formula	functional	d(Zn_ads–W_surf), shortest [Å]	Zn-C bond length of the adsorbed species [Å]	C-H bond length of the adsorbed species [Å]	C–C bond length in the adsorbate [Å]
Zn(C2H5)/W(110)	rev-vdW-DF2	2.75	1.98	1.10	1.53